First-principles data

| Formula | Symmetry | Functional | Result |
|---|---|---|---|
| SrCrMoO6 | Cm, no. 8 | PBEsol | net moment 0.22 μB per atom |
| CdGa2S2Se2 | P1 | LC-ωPBE | bulk modulus 45 GPa |
| Ti5Zn2 | C2/m, no. 12 | r2SCAN | mean distance from the Zn site to its 12 nearest neighbours 2.836 Å |
| Cs2SnCl5Br | I4mm, no. 107 | PBEsol | elastic constant C33 17.11 GPa; elastic constant C44 7.76 GPa; Poisson's ratio (Hill average) 0.265; longitudinal speed of sound in a polycrystal 2.297 km/s; transverse speed of sound in a polycrystal 1.298 km/s; elastic Debye temperature 136.2 K |